Q: What does HSE06 hybrid DFT give for the C–H complex (C_O–Hᵢ) in HfZrO₄ (hafnium zirconate) (Pc) (O site, CN = 1 Hf + 2 Zr, ⟨d⟩ = 2.11 Å, M = 0 μB (q = +1) and 1 μB (q = 0)) (remark: a lower electronic state was found; one charge is never the lowest (negative U); one vibration describes it poorly; the host also self-traps holes; such values missed their lab check)?
A: The photoluminescence linewidth at 0 K for recombination of a valence-band hole with the defect in charge state 0 is 0.47 eV.

Task: estimate the r2SCAN meta-GGA result for interstitial O next to a vacancy of Lu in Al2Lu (Fd-3m) (remark: not checked against measurements).
Answer: E_f − E_f,min for O sites, Al-rich limit bounded by zero native defect formation energy 0.47 eV, E_f − E_f,min for O sites, Lu-rich limit bounded by zero native defect formation energy 2.79 eV and E_f − E_f,min for O sites at mid-range chemical potentials 1.63 eV

Task: estimate the HSE06+rVV10 on r²SCAN+rVV10 geometries result for lone niobium atom on a free-standing one-layer 1T-ZrS₂ membrane with two S vacancies, one in each face and as near each other as possible (remark: the same calculation in r2SCAN+rVV10 missed its lab check; includes a lasting relaxation of the sheet; the empty opening is metastable).
Answer: depth of the deepest binding site below the free-atom energy (positive if bound) 5.47 eV, relative energy of the permeation transition state (reference: isolated atom) -3.89 eV, ΔE at the most stable site, relative to an adatom on the defect-free sheet -0.46 eV and energy at the top of the pass-through path measured from the adatom state on the pristine monolayer 1.12 eV

Q: What does HSE06 hybrid DFT give for a B-for-Ta substitution (B_Ta) in Aurivillius-phase strontium bismuth tantalum oxide (Cmc2₁) (remark: this charge state isn't settled)?
A: The shortest B–O bond length, q = +4 is 1.38 angstrom, the off-center distance of the B dopant, charge state +4 is 1.08 angstrom, the shortest B–O bond length, q = +3 is 1.37 angstrom, the off-center distance of the B dopant, charge state +3 is 1.23 angstrom, the shortest B–O bond length, q = +2 is 1.38 angstrom and the off-center distance of the B dopant, charge state +2 is 1.16 angstrom.

Task: estimate the PBEsol on HSE06 geometries result for the S–Ti complex (S_O–Ti_Hf) in monoclinic hafnium(IV) oxide (charge -1, spin 1/2, on the O site with 3 Hf at a mean 2.08 Å, about C1 symmetry, nucleus: Ti with 5 O at 1.91 to 2.20 Å and 1 S at 2.31 Å, part of the defect and with the most spin).
Answer: local spin population from Voronoi analysis 0.806 electrons

Q: What does RPBE//rev-vdW-DF2 give for CH₃CH₂I* on Rh(111) with C5H5 preadsorbed at 1.9 nm⁻² (surface cell area 1.57 nm²) (remark: the same calculation in rev-vdW-DF2 missed its lab check on clean surfaces)?
A: The ΔE_ads (negative for stable adsorption) is 0.13 eV.

Task: estimate the r2SCAN meta-GGA result for interstitial C near the interface of nitrided SiO2 on 4H-SiC(11-20) (0.9 Å into the 4H-SiC from interface 2, bonded to 1 C + 2 Si at charge +2, bonded to 4 Si at charge -2) (remark: one site in one model; the defect moves or rebonds away from this site; not converged with the cell's size; the same calculation in HSE06 missed its lab check).
Answer: effective correlation energy U_eff at charge state 0 1.16 eV and effective correlation energy U_eff at charge state -1 -0.41 eV

Q: What does LAK ΔSCF on r²SCAN geometries give for an O atom (of a hydroxyl; neighbours In at 2.09 Å (which has 7 O), In at 2.19 Å (6 O), In at 2.36 Å (6 O); H at 1.006 Å; 1.01 Å from the defect) at interstitial H (charge +1; as a hydroxyl; nearest metals In at 2.3 Å, In at 2.5 Å, In at 2.8 Å, In at 2.8 Å and In at 2.8 Å) in amorphous In-Ga oxide (In:Ga = 2:1) (remark: a learned potential made the glass; without the cell's charged background, about 0.2 eV higher per unit of positive charge)?
A: The O 1s binding energy relative to the average for oxygen in the defect-free film is 0.93 eV.

Task: estimate the LAK on r²SCAN geometries result for an O atom (bonded to 3 In and 1 Zn; 3.78 Å from the defect) at an O vacancy with one H 3.7 Å away (charge +1; as H on metal; the missing O was bonded to 3 In and 1 Zn; the metals nearest to the vacant site are Zn at 1.6 Å, In at 2.1 Å, In at 2.6 Å, Zn at 3.0 Å and In at 3.0 Å) in amorphous oxide with a metal composition of In:Ga:Zn = 5:1:3 (remark: such values missed their lab check; a learned potential made the glass).
Answer: electric quadrupole coupling constant C_Q of the O-17 nucleus -1.16 MHz

Task: estimate the TASK on r²SCAN+rVV10 geometries result for a ferroelectric o-phase (Pca21) Hf₀.₅Zr₀.₅O₂ (001) layer between two grounded W (110) contacts (film of 8 cation layers, cation-ordered alloy, lattice-matched bcc W, sharp interfaces and one domain, cubic fluorite as the P = 0 reference, first metal plane of the top electrode made of Pt) (remark: not checked against measurements; an electrode reconstructed; such voltages were far off in lab checks, mostly with the wrong sign).
Answer: V_built-in (top-electrode minus bottom-electrode electron barrier, zero electric displacement) 0.74 V

Task: estimate the r2SCAN meta-GGA result for a Ga atom (bonded to 4 O; 3.70 Å from the defect) at an O vacancy with one H 2.4 Å away (charge -1; as H on metal; the missing O was bonded to 1 Ga and 2 Zn; the metals nearest to the vacant site are Ga at 1.4 Å, Zn at 1.6 Å, Zn at 1.7 Å, Ga at 3.3 Å and Ga at 3.4 Å) in amorphous Ga-Zn oxide (Ga:Zn = 1:1) (remark: not checked against measurements; a learned potential made the glass; metals trap two of the electrons; without the cell's charged background, about 0.2 eV higher per unit of positive charge; with the core hole its sign may differ).
Answer: Ga 1s XPS binding energy shift (initial-state approximation) referenced to the mean of all Ga sites in the defect-free film -0.29 eV and initial-state chemical shift of the Ga 1s XPS binding energy from the same atom's defect-free value -0.21 eV

Task: estimate the r²SCAN ΔSCF on r²SCAN+rVV10 geometries result for an O atom (bonded to H and O, and to Si of the surface) of intact adsorbed H2O2 on clean, dimerized Si₀.₅Ge₀.₅(100) with p(2x2) dimer buckling (0.82 nm⁻² coverage) (remark: one random arrangement of the alloy; at best metastable, as a reacted form is lower; less sure, as electrons probably drifted into a level that the hole pulls down).
Answer: O 1s core-level binding energy (CLBE, from the surface's pre-adsorption vacuum level, aligned to one measured peak) 539.31 eV